At the r2SCAN+rVV10 level, Cr22ReO68(PO4) in Pm shows a V/N of 13.7 Å³ per atom.
At the r2SCAN meta-GGA level, Li24Hf12AsN23 in P31m shows a V/N of 10.2 Å³ per atom.